Task: estimate the ωB97M-V without VV10//ωB97X-D3(BJ) result for gaseous BMe(OtBu) (name: (tert-butoxo)(methyl)boron) (remark: not checked against measurements).
Answer: mean static electronic polarisability 13.1 Å³

Task: estimate the rev-vdW-DF2 result for cyclo[CH(SiI2)CHCHCHCH] adsorbed on Si-terminated ZrSi2(021) (axes c < a < b) (remark: some starts fell apart, so it may be short-lived).
Answer: adsorbate net charge from Bader charge analysis -1.22 e, adsorbate-induced work function change, one adsorbate per 0.92 nm² -0.53 eV and highest-frequency harmonic mode of the adsorbate 3121 cm-1

Q: What does transition-state theory on optB88-vdW//r²SCAN+rVV10 give for the reaction C8H17S* → C8H17* + S* at a full inhibitor layer of 1-octanethiol (bound by OctSH → C8H17S* + ½ H2; 6.1 per nm²) on clean Cu(111) (1.48 nm² periodic slab model) (remark: r2SCAN+rVV10 missed its lab check on layers' densities and losses; the products may lie far above their lowest places)?
A: The log10 of the reverse rate constant in s⁻¹ at 250 °C is 12.0.

Q: What does B2GP-PLYP-D3(BJ)//ωB97X-D3(BJ) give for the loss of OH from Lu(OH)2 to give Lu(OH) in the gas phase (remark: not checked against measurements)?
A: The bond dissociation energy (BDE) at 0 K is 4.48 eV.

Task: estimate the rev-vdW-DF2 result for the reaction TaHCp2* → TaCp2* + H* on Si-terminated TaSi2(10-12) (remark: this method missed its lab check; the barrier may be too low, as DFT didn't follow the whole path; the barrier may be far too high, as the path may not begin at the reactant's lowest pose).
Answer: activation barrier relative to the adsorbed reactant 0.93 eV

Q: What does r²SCAN+rVV10 give for the 180° domain wall on (010) in polar orthorhombic (Pca21) HfO2 (-3% biaxial strain across the polar axis, wall with polar layers in register and the tetragonal pattern reversed (locally Pbca))?
A: The mean Hf bond length in the bulk-like region of a domain is 2.117 angstrom, the ⟨d(Hf)⟩ at the DW is 2.116 angstrom and the mean Hf bond length at the transition state for domain-wall motion is 2.142 angstrom.

Task: estimate the BEEF-vdW on rev-vdW-DF2 geometries result for an ordered monolayer of the thiol C7H8S (R-SH → RS* + ½ H2, R = benzyl) on clean Au(111) (3.92 molecules/nm², 2 per cell) (remark: not checked against measurements; without the herringbone reconstruction).
Answer: surface work function prior to functionalisation 5.39 eV

Q: What does r²SCAN give for interstitial N in bixbyite In2O3 (Ia-3) (charge 0, C1 symmetry, atom: the defect's N, with 1 O and 3 In as neighbours)?
A: The on-site IFC along the stiffest principal axis (rest of the lattice fixed) is 37.1 eV/Å², the self-force constant along the middle principal axis with the rest of the lattice frozen is 17.8 eV/Å² and the on-site force constant along the softest direction (all other atoms fixed) is 5.85 eV/Å².

Task: estimate the ωB97M-V//ωB97X-D3(BJ) result for the electron-impact fragmentation of CFClBr2 gas into the cation CClBr2⁺ and the atomic anion F⁻ (remark: not checked against measurements).
Answer: thermochemical reaction threshold ΔE(0 K) 9.01 eV

Task: estimate the r²SCAN+rVV10//rev-vdW-DF2 result for AlFI* → AlI* + F* on Al/Ni-terminated NiAl(110) (remark: the same calculation in rev-vdW-DF2 missed its lab check).
Answer: activation barrier relative to the adsorbed reactant 0.89 eV

Task: estimate the ωB97X-D3(BJ) result for an intermediate of the gas-phase silylation Ir(acac)(cod) + Si2H6 → Ir(SiH3)(cod) + SiH3OC(CH3)(CHC(CH3)(O)) (singlet, whose only reacting bonds are the old Ir-O and the new Ir-Si; acac: acetylacetonate, cod: 1,5-cyclooctadiene).
Answer: entropy minus the summed entropies of the isolated reactants, all at 1 bar and 298 K -176.0 J/(mol K), Ir–Si bond length (additional bond between the reactants) 2.36 angstrom, Ir-Si MBO (additional reactant–reactant bond) 0.93 and Hirshfeld group charge Q of the atoms originating from the first reactant 0.24 e

Task: estimate the HSE06-D3(BJ)//r²SCAN+rVV10 with a CCSD(T) cluster correction result for the etch step (*O)2SiF2 + H(g) → (*O)SiHF2 + *O• (H• breaking the Si-O back bond, from the Si side) on amorphous SiO2 with 4.1 F per nm² (at a site with one Si that starts bonded to F at 1.56, F at 1.58, O at 1.60 and O at 1.61 Å, whose 1.60 Å bond breaks, 1.45 nm² cell) (remark: not checked against measurements; one patch of a glass that a learned potential made; one site of one small amorphous model; the surface is metastable, as it has a lower form).
Answer: energy change on adsorption of the intact reactant (negative if bound) 0.00 eV and energy of the product state with respect to the non-interacting reactants 2.06 eV